crystal; system; functional; remark; ¹⁷O NMR quadrupolar coupling parameter C_Q [MHz]
low-density amorphous InGaZnO₄ (5.53 g/cm³); "O atom (bonded to 2 Ga and 1 Zn; 3.55 Å from the defect) at an O vacancy holding one H (charge -1; as H on metal; the missing O was bonded to 2 In, 1 Ga and 1 Zn; nearest metals Zn at 1.6 Å, In at 2.0 Å, In at 2.7 Å, Ga at 3.3 Å and Zn at 3.4 Å)"; HSE06 on r2SCAN geometries; "such values missed their lab check; a learned potential made the glass; metals trap two of the electrons, and in HSE06 such forms are almost never as stable as charge +1; includes a lasting rearrangement of the glass"; 6.12